Calculated properties

Calculations on Te2S3 in Cm with r²SCAN+rVV10 yield a calculated direct band gap of 0.71 eV.

Calculations on monoclinic NdScTe3 in C2/m, no. 12 (spin-paired calculation) with r²SCAN+rVV10 yield a ρ of 6.13 g/cm³.

With r2SCAN meta-GGA, we obtain for tetragonal SrI2 in P42/mnm, no. 136 a net magnetic moment μ of 0.00 Bohr magnetons per atom.

With r2SCAN meta-GGA, we obtain for TiCrB4 in P6/mmm an E_form of -0.72 eV atom⁻¹.